Simulation summary

(-111)-oriented monoclinic HfO2 after surface hydroxylation (2.3 × 10¹⁴ terminal and 2.3 × 10¹⁴ bridging OH groups/cm²), Hf atom (in C6H16HfN2; bonded to 2 N, and to 3 O of the surface) of the adsorbed product of the step O-H* + O-Hf(NEtMe)3* → (O)2Hf(NEtMe)2* + HNEtMe (earlier: Hf(NEtMe)4 binds at O-H and loses NEtMe as HNEtMe), coverage 0.76 per nm² / HSE06 ΔSCF on r2SCAN+rVV10 geometries (remark: its lab check passed, but had no case like this; the product may have lower forms; less sure for a transition metal in a compound) / Hf 4f7/2 BE shift from the substrate signal -0.76 eV
α-cristobalite SiO2(101) with 4.9 single silanols per nm², Hf atom (in C8H12HfNO2; bonded to N, 2 O and 5 C, and to O of the surface) of the adsorbed product of the step O-Hf(C5H5)(NMe2)2* + HCOOH → O-Hf(C5H5)(NMe2)(O2CH)* + HNMe2 (earlier: HfCp(NMe2)3 binds at O-H and loses NMe2 as HNMe2), coverage 0.61 per nm² / PBEsol ΔSCF on r2SCAN+rVV10 geometries (remark: not checked against measurements; the product may have lower forms; less sure for a transition metal in a compound) / Hf 4f7/2 CLS (reference: Hf coordinated to 3 N and 5 C in a free CpHf(NMe2)3 molecule) 1.18 eV